formula  space group  system  functional  result
CdCu2I4  I-42m, No. 121  -  GGA-PBEsol  effective mass of electrons 0.20 m₀
PtTa5  Cmmm, No. 65  -  GGA-PBEsol  B0 228 GPa
Pd3AgCu2  P-3m1  +1.2% shear strain between [11-20] and [0001]  EAM (force field)  ΔE vs. the undeformed cell 0.227 meV atom⁻¹; shear stress σs 0.424 GPa
CdCuHf  P4/nmm, No. 129  -  HSE  mean atomic volume 19 Å3/atom